Within r2SCAN, an In atom (bonded to 5 O; 3.59 Å from the defect) at an O vacancy holding two H (charge 0; as two H on metals; the missing O was bonded to 4 In; nearest metals In at 2.0 Å, In at 2.1 Å, In at 2.9 Å, In at 3.2 Å and In at 3.6 Å) in a-In2O3 (remark: not checked against measurements; a learned potential made the glass; the structure isn't a minimum in HSE06; with the core hole its sign may differ) is found to have an In 1s binding energy shift in the initial-state approximation, relative to the In mean in the pristine film of -0.26 eV and an initial-state contribution to the In 1s binding energy shift, referenced to the same atom with no defect present of -0.26 eV.
Within r2SCAN, an In atom (bonded to 5 O; 2.92 Å from the defect) at an O vacancy (charge +2; the missing O was bonded to 2 In and 1 Ga; nearest metals In at 2.6 Å, In at 2.6 Å, Zn at 2.8 Å, In at 2.9 Å and Ga at 3.1 Å) in InGaZnO4 quenched into the amorphous state at 270 K ps⁻¹ (remark: not checked against measurements; a learned potential made the glass; without the cell's charged background, about 0.2 eV higher per unit of positive charge; with the core hole its sign may differ) is found to have an In 1s binding energy shift in the initial-state approximation, relative to the In mean in the pristine film of 0.51 eV and an initial-state contribution to the In 1s binding energy shift, referenced to the same atom with no defect present of 0.45 eV.
Within r2SCAN, an In atom (bonded to 6 O; 2.65 Å from the defect) at interstitial H (charge +1; as a hydroxyl; nearest metals Zn at 2.5 Å, In at 2.7 Å, Zn at 2.7 Å, In at 2.8 Å and Zn at 2.8 Å) in amorphous In-Ga-Zn oxide (In:Ga:Zn = 3:1:1) (remark: not checked against measurements; a learned potential made the glass; without the cell's charged background, about 0.2 eV higher per unit of positive charge; with the core hole its sign may differ) is found to have an In 1s binding energy shift in the initial-state approximation, relative to the In mean in the pristine film of -0.62 eV and an initial-state contribution to the In 1s binding energy shift, referenced to the same atom with no defect present of -0.11 eV.
An In atom (bonded to 5 O; 3.26 Å from the defect) at interstitial H (charge -1; as H on metal; nearest metals Ga at 1.6 Å, Zn at 2.4 Å, In at 2.7 Å, In at 3.3 Å and In at 3.3 Å) in amorphous multicomponent oxide with In, Ga and Zn cations in a mole ratio of 2:1:1 was studied in r2SCAN (remark: not checked against measurements; a learned potential made the glass; usually not the lowest form at this charge; without the cell's charged background, about 0.2 eV higher per unit of positive charge; with the core hole its sign may differ), where its In 1s binding energy shift in the initial-state approximation, relative to the In mean in the pristine film equals -0.30 eV and its initial-state contribution to the In 1s binding energy shift, referenced to the same atom with no defect present equals 0.06 eV.
An In atom (bonded to 5 O; 2.87 Å from the defect) at an O vacancy holding two H (charge 0; as two H on metals; the missing O was bonded to 3 In and 1 Zn; nearest metals In at 2.1 Å, In at 2.2 Å, Zn at 2.3 Å, In at 3.1 Å and In at 3.2 Å) in amorphous multicomponent oxide with In, Ga and Zn cations in a mole ratio of 10:1:1 was studied in r2SCAN (remark: not checked against measurements; a learned potential made the glass; with the core hole its sign may differ), where its In 1s binding energy shift in the initial-state approximation, relative to the In mean in the pristine film equals 0.30 eV and its initial-state contribution to the In 1s binding energy shift, referenced to the same atom with no defect present equals -0.28 eV.
Within r2SCAN, an In atom (bonded to 5 O; 3.90 Å from the defect) at an O vacancy (charge +2; the missing O was bonded to 1 In and 2 Ga; nearest metals In at 1.9 Å, Ga at 2.0 Å, Ga at 2.1 Å, In at 3.3 Å and In at 3.4 Å) in a-In-Ga-O (cation ratio In:Ga = 1:2) (remark: not checked against measurements; a learned potential made the glass; includes a lasting rearrangement of the glass; without the cell's charged background, about 0.2 eV higher per unit of positive charge; with the core hole its sign may differ) is found to have an In 1s binding energy shift in the initial-state approximation, relative to the In mean in the pristine film of -0.07 eV and an initial-state contribution to the In 1s binding energy shift, referenced to the same atom with no defect present of 0.04 eV.
An In atom (with a share of the trapped electrons; neighbours O at 2.11, 2.19, 2.21 and 2.26 Å; nearest metal In at 2.83 Å; 3.32 Å from the defect) at interstitial H (charge -1; as a hydroxyl; nearest metals Ga at 2.4 Å, Zn at 2.6 Å, Zn at 2.8 Å, In at 2.9 Å and Ga at 3.0 Å) in amorphous In-Ga-Zn oxide (In:Ga:Zn = 4:2:3) was studied in r2SCAN (remark: not checked against measurements; a learned potential made the glass; metals trap two of the electrons, and in HSE06 such forms are almost never as stable as charge +1; without the cell's charged background, about 0.2 eV higher per unit of positive charge; with the core hole its sign may differ), where its In 1s binding energy shift in the initial-state approximation, relative to the In mean in the pristine film equals 0.15 eV and its initial-state contribution to the In 1s binding energy shift, referenced to the same atom with no defect present equals 0.31 eV.
An In atom (bonded to 5 O; 3.41 Å from the defect) at an O vacancy holding one H (charge +1; as H on metal; the missing O was bonded to 1 In and 2 Ga; nearest metals Ga at 1.9 Å, In at 2.0 Å, Ga at 2.9 Å, In at 3.1 Å and Zn at 3.3 Å) in amorphous multicomponent oxide with In, Ga and Zn cations in a mole ratio of 1:2:1 was studied in r2SCAN (remark: not checked against measurements; a learned potential made the glass; includes a lasting rearrangement of the glass; without the cell's charged background, about 0.2 eV higher per unit of positive charge; with the core hole its sign may differ), where its In 1s binding energy shift in the initial-state approximation, relative to the In mean in the pristine film equals 0.34 eV and its initial-state contribution to the In 1s binding energy shift, referenced to the same atom with no defect present equals 0.06 eV.
An In atom (bonded to 6 O; 3.19 Å from the defect) at interstitial H (charge +1; as a hydroxyl; nearest metals Zn at 2.7 Å, In at 2.7 Å, In at 2.9 Å, Zn at 3.0 Å and In at 3.2 Å) in amorphous In-Zn oxide (In:Zn = 2:1) was studied in r2SCAN (remark: not checked against measurements; a learned potential made the glass; without the cell's charged background, about 0.2 eV higher per unit of positive charge; with the core hole its sign may differ), where its In 1s binding energy shift in the initial-state approximation, relative to the In mean in the pristine film equals -0.01 eV and its initial-state contribution to the In 1s binding energy shift, referenced to the same atom with no defect present equals -0.12 eV.
Within r2SCAN, an In atom (bonded to 5 O; 3.73 Å from the defect) at an O vacancy (charge +2; the missing O was bonded to 1 In and 3 Zn; nearest metals Zn at 2.0 Å, Zn at 2.2 Å, In at 2.4 Å, Zn at 2.7 Å and Zn at 3.3 Å) in a-In-Zn-O (cation ratio In:Zn = 1:2) (remark: not checked against measurements; a learned potential made the glass; includes a lasting rearrangement of the glass; without the cell's charged background, about 0.2 eV higher per unit of positive charge; with the core hole its sign may differ) is found to have an In 1s binding energy shift in the initial-state approximation, relative to the In mean in the pristine film of 0.14 eV and an initial-state contribution to the In 1s binding energy shift, referenced to the same atom with no defect present of -0.05 eV.
An In atom (bonded to 6 O; 2.85 Å from the defect) at interstitial H (charge -1; as a hydroxyl; nearest metals Zn at 2.6 Å, Zn at 2.6 Å, Ga at 2.6 Å, Ga at 2.6 Å and In at 2.9 Å) in amorphous multicomponent oxide with In, Ga and Zn cations in a mole ratio of 1:1:2 was studied in r2SCAN (remark: not checked against measurements; a learned potential made the glass; metals trap two of the electrons, and in HSE06 such forms are almost never as stable as charge +1; includes a lasting rearrangement of the glass; without the cell's charged background, about 0.2 eV higher per unit of positive charge; with the core hole its sign may differ), where its In 1s binding energy shift in the initial-state approximation, relative to the In mean in the pristine film equals 0.02 eV and its initial-state contribution to the In 1s binding energy shift, referenced to the same atom with no defect present equals -0.11 eV.
An In atom (bonded to 4 O; to 5 O without the defect; 2.28 Å from the defect) at an O vacancy (charge 0; the missing O was bonded to 2 In and 2 Zn; nearest metals In at 1.6 Å, Zn at 1.8 Å, Zn at 2.1 Å, In at 2.3 Å and Ga at 3.7 Å) in amorphous multicomponent oxide with In, Ga and Zn cations in a mole ratio of 5:1:6 was studied in r2SCAN (remark: not checked against measurements; a learned potential made the glass; with the core hole its sign may differ), where its In 1s binding energy shift in the initial-state approximation, relative to the In mean in the pristine film equals -0.01 eV and its initial-state contribution to the In 1s binding energy shift, referenced to the same atom with no defect present equals 0.41 eV.